DFT results

SnSi5Ge6 (space group Pm, monoclinic) by PET-OMAD-S (machine-learned potential) => formation enthalpy 0.04 eV atom⁻¹
Ag6GaSb (space group Pmm2, orthorhombic) by DFT (PBEsol) => unit-cell parameter a 4.695 Å, b-axis length 5.943 Å, lattice constant c 5.033 Å, crystallographic density Dx 9.918 g/cc, avg. NN distance rNN 2.863 Å
Be3CdS2Te2 (space group R3m, rhombohedral) by r2SCAN meta-GGA => volume per atom 21.2 Å³/atom
TaO2F (space group P4/mmm), +0.75% uniaxial strain along [110] by DFT (PBEsol) => volume per atom 15.2 Å³/atom
In3GaTe2Se2 (space group C2, monoclinic) by DFT (PBEsol) => formation enthalpy -0.34 eV atom⁻¹
W4SSe7 (space group P3m1, trigonal), +3.6% uniaxial strain along [1-100] by DFT-LDA => calculated direct band gap 0.912 eV
Al5As4Sb (space group R3m, rhombohedral), -0.8% uniaxial strain along [0001] by DFT (PBEsol) => calculated VBM–CBM gap 0.53 eV
TiMnFe4 (space group P-6m2, hexagonal) by DFT (PBE) (remark: doubtful) => crystallographic density Dx 7.279 g/cc, avg. NN distance rNN 2.467 Å, unit-cell parameter a 4.715 Å, lattice constant c 7.729 Å, average Ti-site bond length (16 nearest neighbors) 2.801 Å